DFT results

| Crystal | Space group | Case | Theory | Average DOS within approximately ±0.2 eV of the Fermi level [states/eV per atom] | Average v_F [10⁵ m/s] |
|---|---|---|---|---|---|
| VMo | Cmmm | on the lattice of VAl | LDA | 0.907 | 5.219 |